Ba3ZnON2 [P4/mmm, no. 123]; HSE06; computed smallest valence-to-conduction band separation at the same k-point: 1.25 eV
Tb2Ir2In [C2/c, no. 15]; r2SCAN; mean atomic volume: 21.7 Å3/atom
As2Te2S [R-3m, no. 166]; r2SCAN; total magnetic moment per atom: 0.00 Bohr magnetons per atom
CaZn16Be15Se32 [I-4]; B3LYP; computed band gap with SOC: 3.44 eV; volumetric mass density: 4.60 g/cc; decomposition energy ΔEd (compound minus competing phases): 43 meV per atom